Calculated properties

When wurtzite ZnS alloyed with Mg at 25% of the cation sites (zero external stress, single Zn₃₆Mg₁₂S₄₈ SQS cell, lowest-lying free (unconstrained) switching path found, 48-f.u. cell) is calculated with r²SCAN+rVV10 (remark: not checked against measurements), the barrier height for polarization switching is 76.3 meV per formula unit.
When an I atom (bonded to Hf, and to Si of the surface) of intact adsorbed HfI4 on bare (010) surface of NiSi (space group Pnma, b < a and b < c) (adsorption density 0.89 nm⁻²) is calculated with RPBE ΔSCF on r²SCAN+rVV10 geometries (remark: its lab check passed, but had no case like this; the thin slab distorts; the surface is metastable, as it has a lower form; partly dissociated, with a bond stretched by over 18%; at best metastable, as a reacted form is lower), the BE(I 3d5/2) relative to the Fermi edge with single-line experimental calibration is 619.52 eV.
We ran HSE06 on a Si vacancy near the interface of SiO2 on relaxed Si0.5Ge0.5(001) (4.9 Å into the Si0.5Ge0.5 from interface 2, at a site bonded to 2 Ge + 2 Si) (remark: one site in one model) and found that its total spin moment in charge state 0 is 0.00 μB and its shortest Si–Si internuclear distance across the vacancy with defect charge q = 0 is 2.78 Å.
When SiBr₂N(CH₃)₂* dissociation to N(CH₃)₂* + SiBr₂* on Mo₅Si₃(110)-Si is calculated with optB88-vdW//rev-vdW-DF2 (remark: not checked against measurements), the energy of reaction with all species adsorbed separately is -0.58 eV.
When anti-site disordering in tetragonal lanthanum disilicide (LaSi₂) (I4₁/amd) (LRO parameter 0.74, ordered = 1, random = 0) is calculated with PBEsol (remark: from only two cells; the lattice partly rebuilt itself on relaxing; a cell changed shape, which a film might not allow; not fully relaxed), the rms displacement u_rms of atoms from their lattice sites is 0.92 Å and the largest principal strain against the perfect crystal at equal volume, in any cell, uncertain by up to 2 points is 5.3 %.
When a bilayer of GaSe-type GaInS2 (S-Ga-In-S from the bottom) on SnS2 midway between AbC AccA and AbC BaaB stacking (sites lettered from the bottom, anions in capitals, strained to a common lattice) is calculated with HSE06-D3(BJ) on r²SCAN+rVV10 geometries (remark: not checked against measurements; sensitive to the layer spacing, which this method didn't relax), the energy relative to AbC AccA stacking is 23.19 meV per unit cell.
We ran r²SCAN with HSE06 band edges on N-site Si (SiN) in monoclinic Al₇BN₈ (Cm) (ordered alloy structure, 2a position with a local environment of 1 B and 3 Al, site–neighbour distances averaging 1.83 Å) (remark: a further charge may be stable; this method missed its lab check) and found that its maximum stable charge state, q_max is 5 e and its lowest charge state that is stable is -1 e.
When interstitial K in stibnite Sb2S3 (Pnma) is calculated with r²SCAN+rVV10 (remark: this charge state isn't settled), the QTAIM charge of the K atom with the defect in the -1 charge state is 0.76 e.
When the SiH(NH₂)₂-H cluster modelling H-rich nitride or polysilazane, with its Si-H bond oxidized by H₂O₂ in aqueous solution (3 extra explicit H2O, [etchant] = 1 M, multistep oxidation pathway) is calculated with r²SCAN-D4/SMD//B3LYP-D4 (remark: this method missed its lab check), the Gibbs free energy barrier at 25 °C (largest rise from the reactants or any preceding minimum) is 64.5 kJ/mol and the log10(k_Eyring/s⁻¹) per bond at 25 °C with 1 mol/L etchant is 1.5.
When a F–La defect pair (FO–LaZr) in ordered Hf₀.₅Zr₀.₅O₂ (Pc) (polar orthorhombic phase, Hf and Zr in alternate (001) planes, charge +1, spin 1/2, on the O site with 2 Hf and 1 Zr at a mean 2.11 Å, about C1 symmetry, nucleus: O with 1 O at 2.07 Å, 1 Hf at 2.09 Å, 1 Zr at 2.12 Å and 1 La at 2.32 Å, with the most spin) is calculated with HSE06 (remark: a lower, rearranged state exists), the Np↑ − Np↓ in the atom's PAW sphere is 0.455 electrons.
We ran LAK with a full core hole on r²SCAN geometries on an O atom (of a hydroxyl; neighbours In at 2.12 Å (which has 4 O), In at 2.32 Å (5 O), In at 2.60 Å (6 O); H at 0.973 Å; 0.97 Å from the defect) at interstitial H (charge +1; as a hydroxyl; nearest metals In at 2.5 Å, In at 2.7 Å, In at 2.8 Å, Zn at 2.9 Å and Zn at 3.1 Å) in amorphous phase of In-Ga-Zn-O with 2:1:3 cation stoichiometry (spectral broadening 1 eV, measured ZnO peak used as the energy calibration standard) (remark: such values missed their lab check; a learned potential made the glass) and found that its leading-edge position of the O K-edge XAS at σ_abs = 0.25 Mb is 533.09 eV, its E_centroid (O K-edge XAS, 528–548 eV) is 538.82 eV, its oxygen K-edge absorption peak energy (1st of 2 peaks) is 535.0 eV and its absorption peak position E_peak at the O K edge (peak 2 of 2) is 539.3 eV.
We ran ωB97M-V/C-PCM//B3LYP-D4 on HF/H₃O⁺-mediated aqueous Si-O bond scission in Si(CH₂CH₂CF₃)(CH₃)₂-OSiH₃, modelling a silylated oxide or a low-k film (direct reaction with 1 M pre-associated etchant without forming an adduct, 3 extra explicit solvent waters) (remark: this method missed its lab check) and found that its complexation free energy at 25 °C (reactant complex minus separated reactants) is 39.1 kJ/mol, its G_rel of the TS (Si–F formation + Si–O scission + 3 H transfers, 25 °C, zero at isolated reactants) is 85.7 kJ/mol and its ΔGPC relative to isolated reactants (T = 25 °C) is 15.4 kJ/mol.
We ran PBE0-D3(BJ)/SMD//B3LYP-D4 with 12 explicit outer waters on H⁺ release in aqueous medium ([Ca(C₂H₆O₇P₂)(H₂O)₅] + H₂O ⇄ [Ca(C₂H₅O₇P₂)(H₂O)₆]⁻ + H⁺) (ligand, in any protonation state: 1-hydroxyethane-1,1-diphosphonate) (remark: the same calculation in ωB97M-V/SMD missed its lab check; the method's mean absolute error on like measurements is 2.2 log units) and found that its acid dissociation exponent at 25 °C is 4.6.
We ran PBEsol on atomic fluorine adsorbed on the (111) surface of cubic aluminum (Al) (Fm3̄m) (unreconstructed vicinal (332), close-packed B-type steps (triangular microfacet), terrace width 13.1 Å, one F per 8.5 Å of step length, F at a step site bound to 1 step-edge Al) and found that its vertical position with respect to the bulk-terminated step edge (positive upward) is 1.46 Å, its in-plane offset Δx from the unrelaxed step edge in the step-down direction is 0.80 Å and its d_min(F-Al) is 1.69 Å.
We ran r²SCAN+rVV10 on the band of the antisymmetric deformation of CH3 bonded to two Rh (the lower in wavenumber of 2 such; one mode per cell) at the reacting site before the step Me* + H* → CH4 (earlier: CH4 dissociates at a bond to H) on uncovered (111) face of rhodium (cell area 1.0 nm²) (remark: not checked against measurements) and found that its per-cell infrared absorption intensity for light polarized normal to the surface is 0.0 km/mol.
We ran ωB97X-D3(BJ) on the transition structure for formation of MoO₂ClF and BCl₂F via gas-phase ligand exchange of MoO₂F₂ with BCl₃ (on the singlet potential energy surface) and found that its forming B–F bond length is 1.92 Å and its B–F Mayer bond order (forming bond) is 0.31.
When chd(ads) → cyclo[CH₂CHCHCHCHCH](ads) + H(ads) on CH₂CHCH₂-precovered Mo(110) (2.7 CH₂CHCH₂ per nm²) (1.12 nm² cell, chd: 1,3-cyclohexadiene) is calculated with harmonic transition-state theory on RPBE//rev-vdW-DF2 (remark: the layer rearranges into a higher form than its reference, and a lower one may exist; may be too fast, as any rise to the separated fragments isn't counted; the reactant is unbound in this method, so this means little), the log10(kf/s⁻¹) at 200 °C is 11.2, the log10(kf/s⁻¹) at 300 °C is 11.5 and the log10(kf/s⁻¹) at 400 °C is 11.7.
We ran HSE06 on r²SCAN geometries on the nearest metal to an H on metal at an O vacancy holding one H (charge +1) in amorphous phase of In-Ga-Zn-O with 5:1:3 cation stoichiometry (remark: such values missed their lab check; a learned potential made the glass) and found that its mean absolute ⁷¹Ga quadrupolar coupling constant C_Q over 5 sites where that atom is Ga is 17.3 MHz, its minimum absolute ⁷¹Ga quadrupolar coupling constant C_Q among 5 sites where that atom is Ga is 6.9 MHz, its ⁷¹Ga QCC magnitude (C_Q), max. of 5 sites where the metal is Ga is 23.0 MHz and its 1σ spread of the ⁷¹Ga NQCC (C_Q, absolute value) across 5 Ga-occupied sites is 6.5 MHz.
When Al(CH₃)₃* dissociation to Al(CH₃)₂* + CH₃* on NiAl(100)-Al is calculated with optB88-vdW//rev-vdW-DF2 (remark: this method puts whole depositions too far uphill), the energy of reaction with all species adsorbed separately is -0.77 eV.
When an intermediate species in the vapor-phase ligand exchange of Rh(CH₂CHCH₂)(CO)₂ with GeH₄ producing RhH(CO)₂ and GeH₃CH₂CHCH₂ (singlet, Rh–C not yet broken, Rh–H already formed, no other reacting bond present) is calculated with r²SCAN-D4//ωB97X-D3(BJ) (remark: not checked against measurements), the H − H(separated reactants) at 298 K is -25.3 kJ/mol.
We ran RPBE on diffusion of the interstitial H along the coincidence interface of IrAl(110) with O-terminated α-quartz SiO2(0001) (domain-matched at 10:6 surface unit cells, 0° twist, SiO₂ carrying strains of 1.4% and -0.6%) (remark: the same calculation in r2SCAN missed its lab check; an idealized interface) and found that its Em along [001] is 1.24 eV, its Em along [11̄0] is 0.84 eV, its lowest activation energy for migration along the boundary minus that in the bulk is 0.29 eV and its migration barrier in the easiest direction minus the bulk's, plus the segregation energy is -2.08 eV.
When Bi-site In (InBi) in rhombohedral bismuth telluride (Δμi = 0 for all elements, relative to the elemental phases) is calculated with HSE06 (remark: not checked against measurements), the defect formation energy at mid-gap is -0.15 eV, the defect charge state q (EF at midgap) is 0.00 e, the formation energy E_f of the defect with charge 0 for a Fermi level at the top of the valence band is -0.15 eV, the formation energy E_f of the defect with charge -1 for a Fermi level at the top of the valence band is 0.68 eV and the formation energy E_f of the defect with charge -2 for a Fermi level at the top of the valence band is 1.54 eV.
We ran PBEsol ΔSCF on r²SCAN+rVV10 geometries on an N atom (in C8H19N2OW; bonded to C and W) of the adsorbed product of the step O-W(NtBu)2(NMe2)* + H2O → O-W(NtBu)2(OH)* + HNMe2 (earlier: W(NtBu)2(NMe2)2 binds at O-H and loses NMe2 as HNMe2) on hydroxylated (1̄11) surface of monoclinic HfO₂ with 2.3 terminal and 2.3 bridging OH groups per nm² (adsorption density 0.76 nm⁻²) (remark: its lab check passed, but had no case like this; the product may have lower forms) and found that its N 1s binding energy (referenced to the vacuum level of the adsorbate-free surface, calibrated to one measured line) is 402.75 eV.
We ran rev-vdW-DF2 on the band of the antisymmetric Si-Cl stretch of Cl bonded to Si (one mode per cell) at the reacting site after the step SiHCl3(g) → SiHCl2* + Cl* (at the two atoms of one dimer (bare Si and bare Si)) on otherwise chlorine-saturated 2×1 silicon (001) surface (cell area 2.4 nm²) (remark: not checked against measurements; the product may have lower forms) and found that its per-cell infrared absorption intensity for light polarized normal to the surface is 0.0 km/mol.